Calculated properties

Cd3ZnTe2Se2 (Amm2) (-3.6% uniaxial strain along [001]) was studied in Stillinger-Weber (force field), where its energy relative to the unstrained structure equals 6.305 meV per atom and its uniaxial stress (tension positive) equals -1.868 GPa.
Al₄NPAs₂ (R3m) was studied in LAK (remark: doubtful: it includes the strain energy of another functional's geometry), where its formation energy from the elements equals -0.54 eV per atom.
Fe₆Co₅Ni (Cmmm) ((001) in-plane biaxial strain of -0.5%) was studied in DFT-r2SCAN, where its a-axis length equals 3.999 angstrom, its unit-cell parameter b equals 11.99 angstrom, its unit-cell edge length c equals 5.703 angstrom, its crystal density equals 8.360 g/cm³, its mean nearest-neighbour (NN) spacing equals 2.447 angstrom and its minimum first-shell distance around Co equals 2.443 angstrom.
Within CHGNet 0.3.0 (machine-learned potential), Fe₂Ni (P-3m1) ((0001) in-plane biaxial strain of -3.6%) is found to have a cell volume per atom of 10.8 A^3/atom.
Zr₃C₂ (R3m) was studied in PET-OMAD-S (machine-learned potential), where its cell volume per atom equals 15.4 A^3/atom.
Al₂TaNbN₄O₂ (P1) ((001) in-plane biaxial strain of -2%) was studied in DFT-PBE, where its a-axis length equals 5.342 angstrom, its unit-cell parameter b equals 5.716 angstrom, its unit-cell edge length c equals 5.927 angstrom, its crystal density equals 4.259 g/cm³, its mean nearest-neighbour (NN) spacing equals 1.829 angstrom and its minimum first-shell distance around Al equals 1.765 angstrom.
Ta₄ZrN₅ (P-6m2) was studied in DFT-PBEsol, where its density of states within about 0.2 eV of the Fermi energy equals 0.220 states/eV per atom.
indium monosulfide (InS) (P6₃/mmc) (NiAs-type input structure) was studied in PBE+D3(BJ), where its crystal density equals 5.533 g/cm³, its mean nearest-neighbour (NN) spacing equals 2.813 angstrom, its a-axis length equals 3.807 angstrom, its unit-cell edge length c equals 7.024 angstrom and its smallest separation between any indium atom and another atom equals 2.813 angstrom. In the lab, InS (orthorhombic, Pnnm) shows a density of 5.2 g/cm³ (298 K).